First-principles data

We ran PET-OMAD-S (machine-learned potential) on Al3Ga4P7 [No. 160] and found that its formation energy from the elements is -0.47 eV atom⁻¹. We ran rVV10 on H2InI5 [No. 1] and found that its formation energy from the elements is -0.51 eV atom⁻¹. When GaBiAg2Se4 [No. 82] is calculated with vdW-DF3-opt2, the formation energy from the elements is -0.24 eV atom⁻¹. When PtSn2S4Se2 [No. 156] is calculated with r²SCAN+rVV10, the formation energy from the elements is -0.52 eV atom⁻¹. When CdAuAgGeTe4 [No. 82] is calculated with r²SCAN, the formation energy from the elements is -0.18 eV atom⁻¹. We ran r²SCAN on ZrCu2Se3 [No. 12] and found that its formation energy from the elements is -0.89 eV atom⁻¹. When PbGe5C2 [No. 25] is calculated with GGA-PBEsol, the formation energy from the elements is 0.55 eV atom⁻¹. We ran vdW-DF-cx on Fe6Mo2CrSi3 [No. 71] (remark: doubtful: it includes the strain energy of another functional's geometry) and found that its formation energy from the elements is -0.22 eV atom⁻¹. When Al2InN3 [No. 44] is calculated with PET-OMat-S (machine-learned potential), the formation energy from the elements is -0.92 eV atom⁻¹. We ran r²SCAN on Ga2PtZr [No. 63] and found that its formation energy from the elements is -0.86 eV atom⁻¹. When Rb2LiSb [Cmcm] is calculated with GGA-PBEsol, the formation energy from the elements is -0.46 eV atom⁻¹. When HfCuP2 [No. 129] is calculated with MS-B86bl, the formation energy from the elements is -0.69 eV atom⁻¹.